[HISS] 4H-SiC, missing Si atom, Si k-site, spin moment 3 μB at q = -1, 2 μB at q = -2, not the ground-state structure at q = -1 but a metastable one (remark: this method missed its lab check): (-/2-) thermodynamic transition level above the valence band edge = 2.74 eV, (-/2-) thermodynamic transition level below the conduction band edge = 0.94 eV
[transition-state theory on rev-vdW-DF2//r²SCAN+rVV10] pristine Mo(110), reaction CH3S* + H2 → MeSH + H* at a full inhibitor layer of methanethiol (bound by MeSH → CH3S* + ½ H2; 7.8 per nm²), cell footprint 1.54 nm², gas pressure set to 10 Pa (remark: r2SCAN+rVV10 missed its lab check on layers' densities and losses; the loss may only thin the layer): common logarithm of the net per-site reaction rate in s⁻¹ at 150 °C, competition from other reactions ignored = -9.7, common logarithm of the net per-site reaction rate in s⁻¹ at 250 °C, competition from other reactions ignored = -7.5, common logarithm of the net per-site reaction rate in s⁻¹ at 350 °C, competition from other reactions ignored = -5.9, common logarithm of the net per-site reaction rate in s⁻¹ at 450 °C, competition from other reactions ignored = -4.8
[HSE] polar o-ZrO₂ co-doped on the cation sublattice with Ga (6.25%) and Nb (6.25%), cell and ions relaxed to zero stress, single Zr₂₈Ga₂Nb₂O₆₄ SQS cell (remark: not checked against measurements): theoretical Eg (counting any defect levels) = 4.84 eV
[RPBE on r²SCAN+rVV10 geometries] a shorted capacitor of polar (Pca21) Hf0.5Zr0.5O2 (111) between Ru(0001) electrodes, 6 cation planes thick, ordered alloy, hcp Ru strained to fit the film, abrupt single-domain model, polarization counted from cubic fluorite, with 1/2 O added for each outermost cation at its top interface, at the bottom electrode (remark: the same calculation in r2SCAN+rVV10 missed its lab check; includes any change in the interface's bonding): ΔΦB for electrons (P away from electrode − P toward electrode) = -0.15 eV
[r²SCAN+rVV10] bilayer of α-In2Se3-type In2S3 (fourfold side down) on α-In2Se3-type In2S3 (fourfold side up) midway between AcBbA BcCaB and AcBbA CaAbC stacking, stacking written from the bottom layer up, anion sites capitalized, field D/ε0 applied normal to the layers, positive toward the top, no relaxation in the field (remark: not checked against measurements): energy relative to AcBbA BcCaB stacking at 2 V/nm = 20.45 meV per unit cell
[rev-vdW-DF2//r²SCAN+rVV10] amorphous Si3N4 with 4.3 NH2 and 4.3 NH per nm², reaction ZrCl4 → ZrCl3* + Cl*, 1.16 nm² cell (remark: r2SCAN+rVV10 missed its lab check on barriers; its edge-sharing tetrahedra may be unusually reactive; one patch of a glass that a learned potential made; the slab has a lower form): transition-state energy relative to the adsorbed state = 1.30 eV, saddle-point energy relative to the isolated reactants = -0.56 eV
[PBEsol (partly with r²SCAN force constants) + T-matrix and Boltzmann transport] rhombohedral ZnInGaO₄ [R3m], gallium vacancies, ordered structure, -3 charge state, defect concentration 1×10²⁰ cm⁻³, electron-phonon scattering neglected (remark: the same calculation in r2SCAN missed its lab check on dopants that give free carriers; the defect's scattering is probably a little low; the real, disordered material conducts heat much less well; a lower structure may have been missed; this charge state may not be the stable one): mean defect scattering rate of 0.5 THz phonons = 0.13 ns⁻¹, mean defect scattering rate of 1 THz phonons = 2.1 ns⁻¹, mean defect scattering rate of 1.5 THz phonons = 13 ns⁻¹, mean defect scattering rate of 2 THz phonons = 100 ns⁻¹, mean defect scattering rate of 3 THz phonons = 70 ns⁻¹, mean defect scattering rate of 4 THz phonons = 97 ns⁻¹
[ωB97M-V without VV10//ωB97X-D3(BJ)] gaseous MoOCl(OiPr), name: chloro(isopropoxo)oxomolybdenum: permanent electric dipole moment = 4.07 D
[HISS] dangling bond on a silicon atom with two Si and one O nearest neighbors, in the vicinity of the SiO₂/Si(001) interface, 1.2 Å into the Si from interface 1, total charge 0, reaction: Si• + H2O → Si-OH + H (remark: one path at one site in one model; the released atom ends up bonded, not free; an end point may not be fully relaxed; more than one step, with one saddle converged; the path dips below its start; not checked against measurements): energy barrier from the initial state to the transition state = 0.71 eV
[transition-state theory on RPBE//r²SCAN+rVV10] hydroxylated α-cristobalite SiO₂(101) (single silanols, 4.9 OH/nm²), reaction O-AlEt2* + NH2 → O-AlEt(CH2CH2)* + NH3 (hydrogen abstraction by a radical; following O-H* + AlEt3 → O-AlEt2* + C2H6; the grafted Al is bonded to one O and one OH of the surface), computational cell spanning 1.63 nm^2 (remark: not checked against measurements; depends by tenths of an eV on whether the radical is hydrogen-bonded; depends on whether the radical takes a hydrogen bond): log_10 r for barrier crossing from the gas phase (r in s⁻¹ per unoccupied site, p = 1 Torr, T = 100 °C) = 3.8, log_10 r for barrier crossing from the gas phase (r in s⁻¹ per unoccupied site, p = 1 Torr, T = 200 °C) = 3.4, log_10 r for barrier crossing from the gas phase (r in s⁻¹ per unoccupied site, p = 1 Torr, T = 300 °C) = 3.2, log_10 r for barrier crossing from the gas phase (r in s⁻¹ per unoccupied site, p = 1 Torr, T = 400 °C) = 3.1, log10 of the rate constant (s⁻¹) for reaction from the adsorbed state at 100 °C = 9.8, log10 of the rate constant (s⁻¹) for reaction from the adsorbed state at 200 °C = 10.1
[r²SCAN-D4//rev-vdW-DF2] solid Sn(C6H6NSe)(Me)2Cl (C6H6NSe has SMILES Cc1cccnc1[Se-]), 4 formula units per primitive cell of the P21/c molecular crystal (remark: the same calculation in rev-vdW-DF2 missed its lab check on differences between like compounds): static sublimation energy without vibrational contributions = 103.8 kJ/mol, sublimation enthalpy at 298 K from the static energy with a −2RT correction = 98.8 kJ/mol, static sublimation energy (D4 dispersion term only) = 58.2 kJ/mol
[r²SCAN] amorphous InGaZnO_x (In/Ga/Zn molar ratio 4/2/3), O atom (bonded to 2 In and 1 Zn; 3.81 Å from the defect) at interstitial H (charge -1; as a hydroxyl; nearest metals Zn at 2.3 Å, Ga at 2.5 Å, Zn at 2.6 Å, In at 2.8 Å and Zn at 2.9 Å) (remark: such values missed their lab check; a learned potential made the glass; it may ionize in a larger cell; metals trap two of the electrons, and in HSE06 such forms are almost never as stable as charge +1; includes a lasting rearrangement of the glass): NQCC C_Q for ¹⁷O = 3.98 MHz, quadrupole asymmetry parameter η = 0.60
[r²SCAN] polar orthorhombic (Pca21) HfO2 with Gd on 3.12% of the cation sites, Sc on 3.12% of the cation sites and compensating vacancies on 1.56% of the O sites, stress-free, one quasi-random Hf30GdScO63 cell, uniform polarization reversal with the polar and spacer layers swapping roles (remark: not checked against measurements): ΔE(reversed − initial), same dopant site occupancy = 18.0 meV per formula unit, half of the polarisation reversal 2P_s along the c-axis = 48.7 μC/cm2
[r²SCAN-D4//ωB97X-D3(BJ)] the gas-phase ligand exchange Zn(CH3)2 + Zn(C2H5)2 → Zn(C2H5)(CH3) + Zn(C2H5)(CH3) (remark: not checked against measurements): enthalpy of the singlet transition state relative to the separated reactants at 298 K = 4.5 kJ/mol
[PBEsol + transition-state theory with r²SCAN vibrations] hexagonal Ti₅Si₃ [P6₃/mcm], Si interstitial (remark: the same calculation in r2SCAN missed its lab check on diffusion in compounds): log10 of the defect diffusion coefficient along the c axis in cm²/s at 300 °C = -22.2
[r²SCAN+rVV10] unsupported (010) nanosheet comprising 6 cationic layers of orthorhombic Pca21-HfO₂, P ∥ c, 1 NH₃(ads) per face, 26 Å² cell (remark: not checked against measurements): cation interlayer relaxation Δd_1,2 vs. bulk (counted from the surface inward, top and bottom averaged) = -2.6 %, cation interlayer relaxation Δd_2,3 vs. bulk (counted from the surface inward, top and bottom averaged) = 0.4 %, cation interlayer relaxation Δd_3,4 vs. bulk (counted from the surface inward, top and bottom averaged) = -0.5 %
[HSE] Si, substitutional Se atom, charge +1, spin 1/2, about Td symmetry, nucleus: Si with 4 Si at 2.35 to 2.36 Å, 3.86 Å from the atom with the most spin, mean of 12 alike (remark: the isotropic part lacks core polarization): isotropic ²⁹Si hyperfine parameter A_iso = -3.75 MHz, silicon-29 dipolar hyperfine coupling constant (A∥ − A_iso)/2 = -0.46 MHz
[r²SCAN] indium gallium oxide (amorphous, 2 In per 1 Ga), O atom (bonded to 2 In and 1 Ga; 3.33 Å from the defect) (the higher in shift of 2 such) at an O vacancy holding two H (charge +2; as one H on metal and a hydroxyl; the missing O was bonded to 3 In and 1 Ga; nearest metals In at 2.1 Å, Ga at 2.1 Å, In at 2.4 Å, In at 2.6 Å and In at 3.3 Å) (remark: not checked against measurements; a learned potential made the glass; without the cell's charged background, about 0.2 eV higher per unit of positive charge; with the core hole its sign may differ): initial-state O 1s core-level binding energy shift relative to the O average in the defect-free film = 0.28 eV, O 1s binding energy shift in the initial-state approximation, relative to the same atom without the defect = 0.27 eV
[r²SCAN] the C40 VSi2(0001) / 2.8 O atoms per nm² / C40 VSi2(0001) junction, listed from the bottom up, close-packed rows parallel (remark: an idealized interface): average Bader charge of O atoms in the interlayer = -1.68 e, d_min(O-Si) = 1.70 Å, d_min(O-V) = 1.98 Å
[r²SCAN+rVV10] pristine Ru(0001), reaction Ru(tmm)(CO)3 → Ru(tmm)(CO)3* (between the inhibitors; Ru(tmm)(CO)3 = tricarbonyl(trimethylenemethane)ruthenium) at a full inhibitor layer of ethanol (bound by EtOH → C2H5O* + ½ H2; 5.7 per nm²), less one molecule per cell,, 1.57 nm² periodic slab model (remark: not checked against measurements; the inhibitors move aside, over an unknown barrier): reaction energy from the separated reactants to the adsorbed products = -2.08 eV
[HSE06 + a hydrogenic model with r²SCAN's band mass] alpha-GeSe, P atom occupying a Se lattice site (remark: not checked against measurements): (0/-) thermodynamic transition level above the valence band edge = 0.04 eV, (0/-) thermodynamic transition level below the conduction band edge = 1.32 eV
[B3LYP-D4/C-PCM] third transition state in the aqueous cleavage of the Si-N bond of Si(CH3)(OH)2-NHSiH3 (a cluster model of SiCN) by HF with H3O⁺, 3 further explicit waters, etchant at 1 mol/L, its parts already together, associative path; at this point: Si-N breaks and H transfer: r(Si–N_leaving) = 2.782 Å, magnitude of the imaginary frequency ν‡ = 248 cm-1
[r²SCAN+rVV10] polar orthorhombic (Pca21) Hf0.5Zr0.5O2 with Al on 3.12% of the cation sites, Y on 3.12% of the cation sites and compensating vacancies on 1.56% of the O sites, stress-free, one quasi-random Hf15Zr15AlYO63 cell, single domain, axis 1 the long one and 3 along the polarization as counted from fluorite (remark: not checked against measurements): piezoelectric coefficient d33 = -2.3 pm/V, piezoelectric coefficient d31 = -3.0 pm/V, piezoelectric coefficient d32 = -2.2 pm/V, piezoelectric coefficient d15 = -2.4 pm/V, piezoelectric coefficient d24 = 9.2 pm/V, d33,f piezo coefficient of a clamped thin film (c-axis direction) = -3.86 pm/V
[r²SCAN+rVV10] F-terminated α-Al₂O₃(0001) (15.3 F/nm²), reaction Al* + 3 F* + CF3COOH(g) → Al vacancy + AlF2(CF3COO)(g) + HF(g) at a top Al atom (originally bonded to 3 O and 3 F), in-plane supercell area: 1.37 nm2 (remark: this method missed its lab check on which materials etch): total reaction energy per atom removed = 4.62 eV